{"compound": "cobalt nickel silicide CoNiSi2", "space_group": "#26", "system": "(001) biaxial strain, ε = +0.5%", "method": "PBEsol", "mean atomic volume [Å³/atom]": 11.7}
{"compound": "SrSb4O6Br2", "space_group": "#139", "method": "BEEF-vdW", "mean atomic volume [Å³/atom]": 19.9}
{"compound": "CdZn5Se4Te2", "space_group": "P31m", "method": "GLLB-SC", "hole conductivity effective mass (directional harmonic mean) [m_0]": 0.279}
{"compound": "manganese iodide MnI3", "space_group": "#193", "system": "up-down-up-down spin configuration", "method": "rev-vdW-DF2", "calculated Eg [eV]": 0.00}